- Si(111) with a full layer of H, one on each top Si atom, etch step (*Si)SiCl3 + Cl2(g) → *SiCl + SiCl4(g) (Cl2 breaking the last Si-Si back bond; once the site has reacted with 2 HCl), 1.15 nm² supercell: r²SCAN+rVV10 length of the new Si-Cl bond in the product 2.14 Å
- amorphous SiO$_2$ with a surface OH density of 4.1 nm⁻², etch step (*O)2SiF2 + HCl(g) + NH3(g) → (*O)SiClF2 + *OH + NH3(g) (HCl breaking the Si-O back bond, with NH3 as the proton's relay; once the site has reacted with 1 HF), 1.45 nm² slab cell, reaction at the Si with starting bonds of 1.57 and 1.58 Å to F and 1.60 and 1.61 Å to O, of which the 1.61 Å one is cleaved: r²SCAN+rVV10 (remark: one patch of a glass that a learned potential made; one site of one small amorphous model; the surface is metastable, as it has a lower form) length of the new Si-Cl bond in the product 2.02 Å, length of the new O-H bond in the product 0.97 Å